First-principles data

formula & space group & case & method & remark & result \\
\hline
Zn$_{2}$BaP$_{2}$ & P$\bar{3}$m1 & - & GGA-PBEsol & - & mass density 5.130 g/cc; mean NN distance 2.597 Å; lattice constant a 4.099 Å; lattice constant c 7.340 Å; mean bond length between the Zn site and its 4 nearest neighbours 2.464 Å \\
VTi$_{3}$Si$_{8}$ & Cm & - & PET-OMat-S (machine-learned potential) & without LO-TO splitting & ω$_{max}$(Γ) 452 1/cm \\
Na$_{3}$K$_{2}$Br$_{5}$ & I4/mmm & fixed K$_{2}$Na$_{3}$Cl$_{5}$ cell & r²SCAN & - & static k value 5.1 \\
copper (Cu) & I4/mmm & at a pressure of 9 GPa & rSCAN & - & average DOS within approximately ±0.2 eV of the Fermi level 0.278 states/eV per atom; average v$_{F}$ 11.65 10⁵ m/s \\
Ni2Sn2O7 & Fd-3m & - & r²SCAN & - & magnetic moment 0.18 Bohr magnetons per atom \\
Be$_{2}$Na$_{2}$AsSb & P$\bar{6}$m2 & - & PBE+D3(BJ) & - & mean atomic volume 20.0 Å³/atom \\
Hf$_{3}$ZrO$_{8}$ & C222 & - & MACE-MPA-0 (machine-learned potential) & - & bulk elastic modulus 162 GPa \\
W$_{2}$GeSi$_{3}$ & Amm2 & +1.6% biaxial strain parallel to (001) & PET-OMat-S (machine-learned potential) & - & mean atomic volume 14.4 Å³/atom \\